zinc-blende GaP (space group F-43m)
functional: GLLB-SC
direction-averaged hole mass mh (harmonic mean): 0.240 m0
experiment: hole mass 0.6 m_e (weighted average)

In2Ga3AlN6 (space group P3m1)
functional: GGA-PBE
direction-averaged hole mass mh (harmonic mean): 0.401 m0